CdIn4Sb4Se (#160), (11-20) surface | r2SCAN+rVV10 | ionization potential (IP): 4.90 eV